Formula, Space group, System, Method, Remark, log₁₀ cv for 50% O trapping at 100 °C (cv in vacancies per host atom), log₁₀ cv for 50% O trapping at 400 °C (cv in vacancies per host atom), log₁₀ cv for 50% O trapping at 800 °C (cv in vacancies per host atom)
WN, Pm-3m, O trapped at a vacancy of W, PBEsol on rescaled r2SCAN geometries, "not checked against measurements; the lowest interstitial has a host atom off its site, which may take a high barrier to reach; in the undisturbed crystal it would dissolve less, bind to vacancies much more strongly and perhaps move faster", -34.4, -19.3, -12.3